First-principles data

Crystal & Case & Method & Remark & BE(Ga 2p3/2) relative to E_vac of the surface prior to adsorption (single-line experimental calibration) [eV] \\
\hline
pristine (010) facet of β-phase Ga₂O₃ & surface Ga atom (bonded to 3 O, and to F of the adsorbate; 0.1 Å below the adsorbate-free surface's top heavy atom; Ga-O 1.80 to 1.88 Å, Ga-adsorbate F 1.89 Å) beside reacted HF (split into F (on Ga) and H (on O)), areal coverage of 0.73 per square nanometer & PBEsol ΔSCF on r²SCAN+rVV10 geometries & its lab check passed, but had no case like this; the surface is metastable, as it has a lower form; its calibration, in a metal, may not carry over; other products may be lower & 1123.93 \\